When NiMo6Se8 (No. 1) is calculated with r2SCAN meta-GGA, the electrons per atom (filled shells, Ni 3d) is 8.8, the band centre from the Fermi level (filled shells, Ni 3d) is -1.81 eV, the electrons per atom (filled shells, Mo 4d) is 5.2, the band centre from the Fermi level (filled shells, Mo 4d) is -2.59 eV, the electrons per atom (filled shells, Se 4p) is 4.4 and the band centre from the Fermi level (filled shells, Se 4p) is -3.52 eV. We ran r2SCAN meta-GGA on La2Rh4InSb3 (P-4m2) and found that its magnetisation is 0.044 T and its spin polarisation at Fermi level is 22 %. When CsKAl2Cl8 (No. 148) is calculated with r²SCAN+rVV10, the energy of formation is -2.1 eV per atom. When Y3VPt12 (No. 123) is calculated with r2SCAN meta-GGA, the bulk modulus is 198 GPa. When Sr2PbMnO6 (No. 14) is calculated with r²SCAN+U, the field gradient Vzz (Mn) is 0.191 ×10²¹ V/m², the field gradient's asymmetry (Mn) is 0.69, the quadrupole coupling size (Mn) is 1.52 MHz and the highest NQR line (Mn) is 0.424 MHz. When DyNi2Ge2 (I4/mmm) is calculated with r2SCAN meta-GGA, the electrons per atom (filled shells, Ge 4p) is 3.1 and the band centre from the Fermi level (filled shells, Ge 4p) is -3.64 eV. We ran r²SCAN+rVV10 on Cs2MgZn2Se4 (No. 12) and found that its volume is 28 Å³ per atom. We ran r²SCAN+rVV10 on HTeSe2 (No. 12) and found that its states at the Fermi level is 0.20 per eV per atom. When CsKMnCl4 (No. 11) is calculated with r²SCAN+U+rVV10, the electrons per atom (filled shells, Cl 3p) is 5.7 and the band centre from the valence band top (filled shells, Cl 3p) is -1.96 eV. When La3Ni2Si4 (C2/m) is calculated with r2SCAN meta-GGA, the permittivity at 633 nm (ε1) is 1.9 and the permittivity at 633 nm (ε2) is 16. We ran r²SCAN+rVV10 on C14H14Mn2NO8P (No. 2) and found that its field gradient Vzz (N) is -5.54 ×10²¹ V/m², its field gradient's asymmetry (N) is 0.15, its quadrupole coupling size (N) is 2.74 MHz, its highest NQR line (N) is 2.15 MHz, its field gradient Vzz (P) is 13.6 ×10²¹ V/m² and its field gradient's asymmetry (P) is 0.73. We ran r2SCAN meta-GGA on Ca3Pd4P4 (No. 71) and found that its mean Bader charge (Ca) is 1.44 e, its mean Bader charge (Pd) is -0.42 e and its mean Bader charge (P) is -0.65 e.